First-principles data

DFT (r2SCAN) run on CoSi2 (cobalt silicide) in Fm-3m, no. 225, freestanding (111) thin film (t = 1.23 nm), atomic layers: 12, termination: Si on Co (both surfaces), as-cut outer layer spacing: 0.77 Å (remark: this method missed its lab check on elements' work functions) finished: electron work function = 5.17 eV
ωB97M-V//r²SCAN+rVV10 run on a-SiO2 (4.1 OH/nm²), reaction O-H* + Mo(PhEt)2 → O-Mo(PhEt)(PhEt·H)* (Mo(PhEt)2 = bis(ethylbenzene)molybdenum) at a full inhibitor layer of bis(dimethylamino)dimethylsilane (bound by SiMe2(NMe2)2 + H* → SiC4H12N* + C2H7N; 2.1 per nm²), 1.45 nm² of surface per supercell (remark: not checked against measurements; one patch of a glass that a learned potential made; the slab has a lower form) finished: ETS − E(separated reactants) = 1.59 eV, energy barrier with respect to the adsorbed state = 2.60 eV, reaction energy to the adsorbed products, relative to the separated reactants = 0.43 eV
optB88-vdW//r²SCAN+rVV10 run on Ru(0001), with a quarter layer of O in hcp hollows (2×2), full inhibitor layer of (dimethylamino)trimethylsilane (bound by SiMe3(NMe2) → SiC3H9* + C2H6N*), 1.76 nm² cell, 1.1 molecules per nm² (remark: r2SCAN+rVV10 missed its lab check on layers' densities and losses) finished: mean ΔE_rxn per molecule = -2.02 eV, adsorption reaction energy of the weakest-bound molecule in the layer (negative = exothermic) = -1.99 eV
PBE0-D4//rev-vdW-DF2 run on solid aluminum 2,4-pentanedionate (Al(C5H7O2)3), molecular crystal, space group P21/c, Z = 4 in the primitive cell (remark: the same calculation in rev-vdW-DF2 missed its lab check on differences between like compounds; melting and decomposition are ignored; this method overstates metal-organics' vapor pressures, on average over tenfold; a very soft mode may overstate the entropy and pressure) finished: log10 VP (Pa, 25 °C) = -0.9, log10 VP (Pa, 75 °C) = 2.1, log10 VP (Pa, 125 °C) = 4.4, log10 VP (Pa, 175 °C) = 6.1, subl. temp. (VP = 1 mmHg) = 348 K
HSE06 + Boltzmann transport with a constant relaxation time run on Zr3Al3C5 in P63/mmc, r2SCAN structure (remark: the same calculation in r2SCAN missed its lab check on Hall coefficients for a constant mean free path; so anisotropic that a polycrystal's value can lie far from the mean; numerically unsure, as it hardly conducts in one direction) finished: ordinary RH (B ∥ a, B → 0, 295 K) = -6.34 ×10⁻¹⁰ m³/C, RH (ordinary, B → 0, B ∥ c, T = 295 K, negative if electron-like) = -5.26 ×10⁻¹⁰ m³/C, ordinary RH at 295 K (low-field limit, directional average, negative if electron-like) = -5.98 ×10⁻¹⁰ m³/C
ωB97M-V//ωB97X-D3(BJ) run on gas-phase dissociation MoMe(CO)2⁻ → MoMe(CO)⁻ + CO (remark: not checked against measurements; a ground state's spin is unsure) finished: E_diss at 0 K = 2.19 eV
r²SCAN-D4//PBE0-D3(BJ) run on gas-phase reaction CoCp(C2H4)(CO) → CoCp(C2H4) + CO (remark: this method missed its lab check) finished: bond dissociation enthalpy (BDE) at 298 K = 177.2 kJ/mol
B3LYP-D4/C-PCM with 12 explicit outer waters run on aqueous [Ru(CH3O3S)(H2O)5]²⁺, octahedral, doublet, ligand bound by 1 sulfuryl O; ligand, in any protonation state: methanesulfonate finished: mean bond length from Ru to the ligand's sulfuryl O = 2.036 Å, ⟨r(Ru–OH2)⟩ = 2.060 Å, no. of H-bonds donated to outer H₂O = 9, number of HOH···solute hydrogen bonds from the outer waters = 3
r²SCAN+rVV10 run on a-HfO2 with 6.7 OH/nm², reaction O-H* + ZrCp(NMe2)3 → O-Zr(C5H5)(NMe2)2* + HNMe2 (first ligand exchange), slab model with a 1.19 nm² lateral cell (remark: this method missed its lab check on barriers; a barrierless path may exist; one patch of a glass that a learned potential made) finished: activation energy with respect to the adsorbed reactant = 0.10 eV, saddle-point energy relative to the separated reactants = -1.53 eV
B2GP-PLYP-D3(BJ)//ωB97X-D3(BJ) run on gas-phase dissociative ionization e⁻ + AsH2(NHMe) → AsH(NHMe)⁺ + H + 2 e⁻ (remark: not checked against measurements) finished: 0 K thermochemical limit for the reaction = 9.75 eV
transition-state theory on rev-vdW-DF2//r²SCAN+rVV10 (no better than guessing on published processes) run on bare Cu(111) versus amorphous Si3N4 with 4.3 NH2 and 4.3 NH per nm², initial uptake of tetrakis(tert-butoxo)hafnium after the inhibitor acetic acid (100 Pa; a layer with a one-molecule gap in each cell wherever it stays), precursor at 10 Pa (remark: this method missed its lab check on sticking probabilities; first steps on ideal surfaces, not a film's selectivity; one patch of a glass that a learned potential made; the slab has a lower form; this approach missed its lab check on selectivity; uptake on Cu(111) is rough) finished: log10 of the uptake selectivity for Cu(111) over Si3N4 (ratio of rates) at 150 °C = 2.3, log10 of the uptake selectivity for Cu(111) over Si3N4 (ratio of rates) at 250 °C = 2.3
PBE0-D3(BJ) run on gaseous InMe2(dmp), dmp: 3-dimethylaminopropyl finished: closest In-C separation between the central atom and its ligands = 2.176 Å, maximum centre–ligand In–C bond distance = 2.196 Å, In-L bond length (L bound through N) = 2.426 Å, intrinsic atomic orbital charge on the central In = 0.88 e, central-atom In charge from Bader charge analysis = 1.26 e
RPBE//rev-vdW-DF2 run on Ta(NH2)Cl2* → Ta(NH2)Cl* + Cl* on the N-terminated ε-TaN(10-11) surface finished: forward barrier Ea,fwd, referenced to the adsorbed reactant = 0.14 eV
r²SCAN+rVV10 run on H2 adsorbed on TiN(111), with a full layer of O in the places of the next N, coverage 1.08 per nm², intact (remark: an idealized termination) finished: net atoms-in-molecules (Bader) charge on the adsorbate = 0.00 e, Δφ upon adsorption = -0.01 eV
ωB97M-V/SMD//B3LYP-D4 run on aqueous cleavage of the Si-O bond of SiF3-OB(OH)3⁻ (a cluster model of borosilicate glass) by water (helped by H3PO4), 3 extra explicit H2O, [etchant] = 1 M, associative pathway (remark: this method missed its lab check) finished: relative Gibbs energy of intermediate 3 (adduct, 25 °C, separated reactants = 0) = 0.6 kJ/mol, ΔG(TS4) vs. separated reactants (Si-O formation, 25 °C) = 22.4 kJ/mol, free energy ΔG of the fourth reaction intermediate referenced to infinitely separated reactants (adduct, 25 °C) = -0.8 kJ/mol, free-energy difference at 25 °C (fifth transition state, with Si–O cleavage, minus separated reactants) = 24.1 kJ/mol, G(product complex) − G(separated reactants) at 25 °C = -6.9 kJ/mol
DFT-PBEsol run on c-BN, phosphorus dopant on a boron site (PB), zero net charge (remark: from a small supercell, whose images affect the defect strongly) finished: dNN(P–N) = 1.66 Å, radial force constant of the shortest P–N pair = 23.4 eV/Å², d(P–N) for the 2nd–3rd nearest N atoms = 1.67 Å, bond-stretching force constant between phosphorus and each of its 2nd to 3rd closest nitrogen atoms = 20.9 eV/Å², interatomic distance r(P–N) to the 4th closest N atom = 1.84 Å, k_stretch(P–N) for the 4th nearest N = 3.3 eV/Å²
scalar-relativistic r²SCAN run on an isolated pair of neutral Na and Mn atoms, lowest electronic state found, head-on collision, by centre-of-mass energy (remark: not checked against measurements) finished: internuclear separation at closest approach for E = 1 eV = 2.126 Å, internuclear separation at closest approach for E = 3 eV = 1.785 Å, internuclear separation at closest approach for E = 10 eV = 1.424 Å, internuclear separation at closest approach for E = 30 eV = 1.144 Å, internuclear separation at closest approach for E = 100 eV = 0.861 Å, internuclear separation at closest approach for E = 300 eV = 0.611 Å
r²SCAN+rVV10 run on Cu_6/InP(110) (clean surface), most stable configuration found, no reaction with the surface (remark: this method missed its lab check; may include a change of the surface itself; an atom lies within the surface; rests on an intact structure that is metastable against reacting with the surface) finished: formation energy per atom relative to the bulk metal = 0.89 eV, average energy per atom needed to remove all atoms of the cluster from the surface to vacuum as free atoms = 3.25 eV, energy cost of dividing into two surface-bound clusters with 4 and 2 atoms = -0.04 eV, energy cost of dividing into two surface-bound clusters with 3 and 3 atoms = 0.53 eV
DFT (r2SCAN) run on amorphous 1:3:6 indium-gallium-zinc oxide, O atom (bonded to 4 Zn; 3.38 Å from the defect) at an O vacancy (charge +2; the missing O was bonded to 1 Ga and 3 Zn; nearest metals Zn at 1.9 Å, Zn at 2.4 Å, Ga at 2.8 Å, Zn at 3.0 Å and Zn at 3.1 Å) (remark: not checked against measurements; a learned potential made the glass; without the cell's charged background, about 0.2 eV higher per unit of positive charge; with the core hole its sign may differ) finished: initial-state ΔBE(O 1s) vs. the O mean in the defect-free film = 0.41 eV, initial-state O 1s core-level shift (CLS) from the same atom's binding energy in the pristine structure = 0.24 eV
transition-state theory on optB88-vdW//r²SCAN+rVV10 run on bare W(110), SiH2I2 adsorbed on a full inhibitor layer of aniline (bound by aniline → C6H6N* + ½ H2; 2.0 per nm²), 1.48 nm² cell (remark: not checked against measurements; with estimated vibrations) finished: Arrhenius desorption activation energy of the intact molecule at 400 °C = 2.72 eV, log10 of the molecular desorption rate constant in s⁻¹ at 250 °C = -8.9, log10 of the molecular desorption rate constant in s⁻¹ at 400 °C = -3.1, log10 of the molecular desorption rate constant in s⁻¹ at 550 °C = 0.6
harmonic transition-state theory on optB88-vdW//rev-vdW-DF2 run on the reaction SiCl2F* → SiClF* + Cl* on Si-terminated C49-TiSi2(021) (axes a < c < b) (remark: the same calculation in rev-vdW-DF2 missed its lab check on barriers; the barrier may be too low, as DFT didn't follow the whole path) finished: base-10 logarithm of the forward reaction rate constant in s⁻¹ at 200 °C = 7.4, base-10 logarithm of the forward reaction rate constant in s⁻¹ at 300 °C = 8.3, base-10 logarithm of the forward reaction rate constant in s⁻¹ at 400 °C = 9.0, common logarithm of the rate constant of the back reaction in s⁻¹ per site, at 300 °C and unit coverages = 4.5
HSE06 on r²SCAN geometries run on low-density a-InGaZnO4 (ρ = 5.24 g/cm³), Zn atom (neighbours O at 1.90, 1.99 and 2.12 Å; nearest metal In at 2.96 Å; 2.27 Å from the defect) at an O vacancy (charge +1; the missing O was bonded to 1 In and 3 Zn; nearest metals In at 1.9 Å, Zn at 2.3 Å, Zn at 2.3 Å, Zn at 2.5 Å and Ga at 3.8 Å) (remark: not checked against measurements; a learned potential made the glass; the isotropic part lacks core polarization; this form is never the stable one in HSE06) finished: isotropic HFCC of ⁶⁷Zn = 98.0 MHz, ⁶⁷Zn hyperfine tensor eigenvalue closest to zero = 93.0 MHz, intermediate-magnitude principal component of the zinc-67 hyperfine interaction = 95.0 MHz, principal ⁶⁷Zn hyperfine coupling constant of largest magnitude = 107 MHz
RPBE on rescaled r²SCAN geometries run on Ti-Al compound TiAl in P4/mmm, no. 123, V_Ti–P complex (remark: not checked against measurements; run without spin, though r2SCAN would give the crystal moments) finished: base-10 logarithm of the number of vacancies per host atom needed to bind half of the phosphorus atoms at 100 °C = -42.2, base-10 logarithm of the number of vacancies per host atom needed to bind half of the phosphorus atoms at 400 °C = -24.4, base-10 logarithm of the number of vacancies per host atom needed to bind half of the phosphorus atoms at 800 °C = -16.1
HISS run on N_O in amorphous In-Ga oxide (In:Ga = 1:2), O site originally coordinated by Ga (1.82 Å) and two In (2.10 and 2.21 Å) (remark: a learned potential made the glass; not checked against measurements, and a related check on crystals missed; a single hole may be bound too weakly; one site in one model) finished: transition level ε(+/0) measured down from the CBM = 2.09 eV, transition level ε(0/-) measured down from the CBM = 1.08 eV, transition level ε(+/0) measured from the VBM = 1.69 eV, transition level ε(0/-) measured from the VBM = 2.70 eV
DFT-PBEsol run on monoclinic (P21/c) Hf0.5Zr0.5O2 with Ge on 6.25% of the cation sites, clamped to the polar phase's (001) plane at +1% biaxial strain, in its own lowest orientation, one quasi-random Hf15Zr15Ge2O64 cell (remark: not checked against measurements) finished: tr(ε^S)/3 (static, relative) = 19.2, clamped out-of-plane static permittivity, with the long and twofold axes both in the film plane = 22.3, ⟨ε∞⟩ = 5.10, smallest principal component of the clamped static dielectric tensor = 16.2, intermediate principal static κ at fixed strain = 19.1, highest principal static relative permittivity at constant strain = 22.3
scalar-relativistic PBE0 run on an isolated pair of neutral Br and Os atoms, lowest electronic state found, head-on collision, by centre-of-mass energy (remark: not checked against measurements) finished: internuclear separation at closest approach for E = 300 eV = 0.926 Å, internuclear separation at closest approach for E = 1000 eV = 0.685 Å, internuclear separation at closest approach for E = 3000 eV = 0.506 Å
HSE06 ΔSCF on r²SCAN geometries run on c-Si, platinum–vacancy pair (PtSi–VSi), charge -2, atom: Si with 3 Si at 2.37 to 2.46 Å and 1 Pt at 2.56 Å, 2.0 Å from the defect (remark: such values missed their lab check; one k-point can split like atoms by about 0.3 eV; the frozen core may make Si's shifts 10 to 20% too large) finished: ΔBE(Si 2p) vs. defect-free bulk = -0.50 eV
scalar-relativistic LDA run on an isolated pair of neutral Cl and Ta atoms, lowest electronic state found, spin-unrestricted (remark: unlike r2SCAN's) finished: net number of unpaired spins at a separation of 0.7 Å = 0.00, net number of unpaired spins at a separation of 1.2 Å = 2, net number of unpaired spins at a separation of 1.3 Å = 2, net number of unpaired spins at a separation of 1.4 Å = 2, net number of unpaired spins at a separation of 1.5 Å = 2, net number of unpaired spins at a separation of 1.6 Å = 2
HISS run on extra H atom at an interstitial site near the amorphous Al2O3/amorphous In3GaZn2O8 interface, 2.8 Å deep in the amorphous In3GaZn2O8 measured from interface #1, number of bonds: 1 to O for charge +1 e, 1 to In and 1 to Zn for charge -1 e (remark: one site in one model; one charge is only metastable; the glass itself may hold the carrier; its depth differs with its charge; the same calculation in HSE06 missed its lab check) finished: +1/-1 trap level above the valence band edge of amorphous In3GaZn2O8 = 3.63 eV
r²SCAN+rVV10//rev-vdW-DF2 run on the reaction CHNH* → HCN* + H* on Ni/Si-terminated NiSi(111) (remark: not checked against measurements) finished: ΔE_rxn (species adsorbed separately) = -0.28 eV
DFT (r2SCAN) run on Al-V compound Al3V in I4/mmm, no. 139, complex of one V atom on an Al site and one Al vacancy, TiAl3 prototype, Pearson symbol tI8 (remark: this method missed its lab check on diffusion in compounds; uses lower magnetic states in which it wasn't relaxed) finished: basal-plane migration energy = 1.14 eV, activation enthalpy of diffusion perpendicular to c, ΔHf + ΔHm, at stoichiometry and 300 °C = 4.21 eV, in-plane (basal) migration barrier Em (reference: lowest metastable intermediate on the path) = 0.69 eV, c-axis migration barrier = 1.37 eV, activation energy for diffusion along c (formation + migration), stoichiometric crystal at 300 °C = 4.45 eV
r²SCAN+rVV10 run on bare RuAl(110), surface Ru atom (bonded to 6 Al and 4 Ru, and to C of the adsorbate; level with the adsorbate-free surface's top heavy atom) beside reacted hexafluorobutadiene (split into 3 × F (on Al and Ru) and C4F3 (on Al and Ru)), coverage 1.00 per nm² (remark: other products may be lower) finished: shortest Ru–Al bond = 2.52 Å, maximum Ru–Al bond length = 2.65 Å, shortest Ru–Ru bond length = 2.90 Å, Ru-Ru bond length (max) = 2.99 Å, Ru–C bond length to the adsorbate = 1.88 Å